V-W-Mo-Mn compound VWMoMn (No. 216), Nb incorporated on the vanadium sublattice, 1 in 8 by MACE-MPA-0 (machine-learned potential) → substitutional energy 0.28 eV
β-aluminum titanate, Ni incorporated on the Al sublattice, 8.33% Ni by r2SCAN (remark: doubtful: the run may have ended in a false, metastable or unconverged electronic or spin state) → net spin magnetic moment per cell 3 Bohr magnetons, highest spin moment of any atom 2.004 Bohr magnetons